Simulation summary

pristine monoclinic ZrO₂(1̄11), surface Zr atom (bonded to 6 O and 2 H, and to B of the adsorbate; 1.3 Å below the adsorbate-free surface's top heavy atom) beside reacted B2H6 (rearranged), coverage 0.75 per nm² by PBEsol ΔSCF on r2SCAN+rVV10 geometries (remark: its lab check passed, but had no case like this; its calibration, in a metal, may not carry over; other products may be lower; less sure for a transition metal in a compound) → core-level Zr 3d5/2 binding energy (from the vacuum level of the adsorbate-free surface, calibrated to one measured line) 186.46 eV